compound; symmetry; case; theory; remark; result
amorphous Al2O3 bearing 7.2 OH groups per square nanometer; -; "C atom (in C11H24N3Zr; bonded to H, 2 C and Zr; one of 5 alike) of reacted ZrCp(NMe2)3 (turned into C11H24N3Zr (with H from the slab, on O)), adsorbate coverage of 0.45 per nm²"; r2SCAN+rVV10; "one small patch, and a learned potential made the glass; the surface is metastable, as it has a lower form; other products may be lower"; "C–H bond length 1.08 Å; C-C bond distance 1.41 Å; C–Zr bond length 2.53 Å; height z (z = 0 at the top heavy atom of the adsorbate-free surface) 3.1 Å"
cleavage of the Zn–O bond in the Zn(OH)(H2O)2–OSn(OH)3 cluster (a model of In, Ga, Zn or Sn oxide, e.g. IGZO or ITO) by aqueous HF2⁻; -; microsolvated by 3 extra waters, 1 mol/L etchant, metal binds the entering ligand first; ωB97M-V/SMD//B3LYP-D4; "this method missed its lab check; the change with temperature is unreliable; the metal has fewer neighbors than in many solids, so may react far more easily than its film; the metal may hold too few waters; ωB97M-V's barriers on metals are below measured ones; forms with a further bridge, which can be much lower, were left out"; "overall free-energy barrier ΔG‡ (80 °C, largest climb from the reactants or any earlier minimum) 40.9 kJ/mol; log₁₀(k_TST/s⁻¹) per bond (80 °C, [etchant] = 1 M) 6.8"
amorphous Ga-Zn oxide (Ga:Zn = 1:2); -; O atom (of those within 4 Å) whose 1s level changes most at an O vacancy (charge 0); r2SCAN with a full core hole; "such values missed their lab check; a learned potential made the glass; some sites include a lasting rearrangement of the glass"; "O K-edge XANES onset shift vs. the same atom without the defect (max of 28 sites) 0.42 eV; variability (1 SD) of the O K-edge absorption threshold shift across 28 sites 0.33 eV; O K-edge onset shift relative to the same atom without the defect, averaged over the 6 sites bonded to 2 Ga and 1 Zn -0.40 eV; O K-edge onset shift relative to the same atom without the defect, averaged over the 5 sites bonded to 1 Ga and 2 Zn -0.32 eV; O K-edge onset shift relative to the same atom without the defect, averaged over the 5 sites bonded to 1 Ga and 3 Zn -0.53 eV; site-matched ΔE_0 of the O K edge onset relative to the pristine host, averaged over 8 sites bonded to 4 Zn -0.15 eV"
Zr(cyclo[CCHCHCHCH])Cl3 adsorbed on Si-terminated ZrSi2(021) (axes c < a < b); -; -; optB88-vdW//rev-vdW-DF2; the same calculation in rev-vdW-DF2 missed its lab check; E_form using solid Zr and CH4, HCl and H2 gases as references -1.15 eV
ordered Hf0.5Zr0.5O2; #7; Sc_{Hf}-Y_{Zr} associate, polar orthorhombic phase, Hf and Zr in alternate (001) planes, charge -1, spin 1/2, about C1 symmetry, nucleus: O with 1 Hf at 2.04 Å, 1 Sc at 2.16 Å and 1 Zr at 2.16 Å, 2.73 Å from the atom with the most spin; r2SCAN on HSE06 geometries; "this charge is never the stable one; the sign means little, as η is near 1"; ¹⁷O C_Q 0.80 MHz
MoBr4 adsorbed on the Mo(110) surface precovered with 10.7 × 10^14 H atoms/cm²; -; 1.12 nm² surface supercell; optB88-vdW//rev-vdW-DF2; "the same calculation in rev-vdW-DF2 missed its lab check on clean surfaces; it may split as it lands"; adsorbate binding energy (negative = attractive) -4.84 eV
antipolar Pbca-ZrO2 with 6.25% of the host cations replaced by barium and 6.25% by tungsten; -; stress-free, Zr28Ba2W2O64 SQS supercell, one configuration; DFT-LDA; not checked against measurements; computed E_gap (counting any defect levels) 2.10 eV
amorphous In3GaZn2O8 capped with amorphous Al2O3; -; "added N atom (bonded to 2 O at 1.27 to 1.42 Å and 1 Zn at 1.99 Å; 6.9 Å into the amorphous In3GaZn2O8 from the interface) at an O vacancy with added N (charge +4; spin moment 1 μB; 6.9 Å into the amorphous In3GaZn2O8 from the interface) in a stack"; HSE06 hybrid DFT; "one small model of the interface; includes a wider rearrangement of the stack; an unsure alignment; atoms move off their sites"; ground-state IAO charge of N -0.01 e
amorphous oxide of In and Zn in the atomic ratio 5:1; -; "Zn atom (bonded to 4 O; 3.54 Å from the defect) at interstitial H (charge +1; as a hydroxyl; nearest metals Zn at 2.5 Å, In at 2.6 Å, In at 2.7 Å, In at 2.9 Å and In at 3.1 Å)"; r2SCAN meta-GGA; "not checked against measurements; a learned potential made the glass; without the cell's charged background, about 0.2 eV higher per unit of positive charge; with the core hole its sign may differ"; "initial-state contribution to the Zn 1s binding energy shift from the average over Zn atoms in the defect-free film -0.39 eV; Zn 1s binding energy shift in the initial-state approximation, relative to the same atom without the defect 0.04 eV"
trinickel silicide (Ni3Si); #221; one S atom captured by the Ni monovacancy, 11 Ni and 1 Si neighbouring S, after migration of one Si from its own sublattice to that of Ni; r2SCAN meta-GGA; -; "partial charge on sulfur from Bader analysis -0.60 e; S Bader volume 13.1 Å^3"
Si(111) with a full monolayer of CH3 in on-top sites; -; "C atom (in C2H4; bonded to 2 H and C, and to Si of the surface) of reacted C2H4 (turned into C3H7 (with CH3 from the slab, on Si)), adsorbate coverage of 0.87 per nm²"; r2SCAN+rVV10; other products may be lower; "C–H bond length 1.09 Å; C-C bond distance 1.52 Å; C–Si bond length to the surface 1.92 Å; height z (z = 0 at the top heavy atom of the adsorbate-free surface) 0.0 Å"
niobium disilicide (NbSi2); #180; one B atom captured by the Nb monovacancy, B coordination: 4 Si, incl. E_f(V_Nb) vs. elemental Nb, B source: B2H6, H2 released; r2SCAN+rVV10 on rescaled r2SCAN geometries; not checked against measurements; "solution energy without ZPE correction 4.44 eV; solution energy E_sol with r²SCAN ZPE 4.11 eV"
OH(ads) on bare monoclinic-phase ZrO2(001); -; adsorbed without dissociation, 0.93/nm²; r2SCAN+rVV10; "the surface is metastable, as it has a lower form; a bond of the surface opens"; "length of the shortest adsorbate-to-surface O-Zr bond 2.18 Å; largest change in oxygen-hydrogen bond length on adsorption -0.006 Å"
the reaction AlI3* → AlI2* + I* on Al-terminated θ-CuAl2(001) precovered with 2.2 dmap per nm²; -; 1.83 nm² cell, dmap: 1-dimethylamino-2-propoxide; RPBE//rev-vdW-DF2; the surface itself rearranges; forward activation barrier from the adsorbed reactant 0.14 eV
gas-phase reaction Ta(CH3)3Cl2 + CH3OH → Ta(CH3O)(CH3)3Cl + HCl; -; -; transition-state theory with Eckart tunneling on ωB97M-V//ωB97X-D3(BJ); this method missed its lab check on rates; "log10 of the high-pressure-limit rate constant (cm³ molecule⁻¹ s⁻¹) at 100 °C -17.0; log10 of the high-pressure-limit rate constant (cm³ molecule⁻¹ s⁻¹) at 200 °C -16.4; log10 of the high-pressure-limit rate constant (cm³ molecule⁻¹ s⁻¹) at 300 °C -15.9; log10 of the high-pressure-limit rate constant (cm³ molecule⁻¹ s⁻¹) at 400 °C -15.5"
amorphous In-Ga oxide (In:Ga = 1:1); -; "O atom (bonded to 4 In; 3.97 Å from the defect) at interstitial H (charge -1; as H on metal; nearest metals In at 1.8 Å, Ga at 2.9 Å, Ga at 3.0 Å, Ga at 3.2 Å and Ga at 3.3 Å)"; r2SCAN meta-GGA; "such values missed their lab check; a learned potential made the glass; usually not the lowest form at this charge"; "¹⁷O NMR quadrupolar coupling parameter C_Q 0.53 MHz; electric-field-gradient (EFG) asymmetry η 0.69"